ωB97X-D3(BJ) predicts that the gas-phase protolysis BCl2I + HI → BClI2 + HCl has a Δ‡S at 298 K and 1 bar (singlet PES, referenced to separated reactants) of -138.5 J/(mol K) and a ZPE contribution to ΔH‡ relative to the separated reactants on the singlet surface of -3.6 kJ mol⁻¹.
ωB97X-D3(BJ) predicts that the gas-phase abstraction Cu(hfac)(vtms) + H → Cu(Si(CH2)(CH3)2(CHCH2))(hfac) + H2 (hfac: hexafluoroacetylacetonate, vtms: vinyltrimethylsilane, SiC5H12) has a ΔS‡(298 K, 1 bar) relative to separated reactants on the doublet surface of -90.4 J/(mol K) and a ZPE correction to the doublet barrier height measured from the isolated reactants of -6.0 kJ mol⁻¹.
ωB97X-D3(BJ) gives the gas-phase reaction MoCp2 + cyclo[NHSiH2NHSiH2] → MoH(cyclo[NSiH2NHSiH2])Cp2 (second reactant: a molecular model of a silazane ring of two Si; surface modeled: silicon nitride) (remark: a structure keeps a stray imaginary mode) a Δ‡S at 298 K and 1 bar (triplet path, vs. separated reactants) of -159.7 J/(mol K) and a zero-point energy contribution to the activation enthalpy relative to the separated reactants on the triplet pathway of -5.1 kJ mol⁻¹.
ωB97X-D3(BJ) predicts that the gas-phase reaction Hf(OH)$_3$Cl + H$_2$O → Hf(OH)$_4$ + HCl has a Δ‡S at 298 K and 1 bar (singlet PES, referenced to separated reactants) of -141.0 J/(mol K) and a ZPE contribution to ΔH‡ relative to the separated reactants on the singlet surface of -5.4 kJ mol⁻¹.